Crystal & System & Method & Remark & Bond length d(Rh-H) [angstrom] & Shortest Rh–Rh bond length [angstrom] & Longest Rh–Rh bond [angstrom] & Rh(surface)-Si(adsorbate) bond distance [angstrom] \\
\hline
uncovered (111) face of rhodium & surface Rh atom (bonded to H and 9 Rh, and to Si of the adsorbate; 0.1 Å above the adsorbate-free surface's top heavy atom; one of 6 alike) beside reacted trisilylamine (split into H3NSi3 (on Rh) and 6 × H (on Rh)), surface concentration Γ = 1.01 nm⁻² & r2SCAN+rVV10 & other products may be lower & 1.78 & 2.66 & 2.75 & 2.30 \\